InGaZnO4 (amorphous, quench rate = 270 K/ps), O atom (bonded to 2 In, 1 Ga and 1 Zn; 2.77 Å from the defect) at an O vacancy (charge 0; the missing O was bonded to 2 In and 1 Zn; nearest metals Zn at 1.7 Å, In at 1.8 Å, In at 2.3 Å, Ga at 3.2 Å and Ga at 3.2 Å) by r2SCAN (remark: such values missed their lab check; a learned potential made the glass) → ¹⁷O quadrupolar coupling constant C_Q -2.85 MHz, quadrupolar asymmetry parameter ηQ 0.46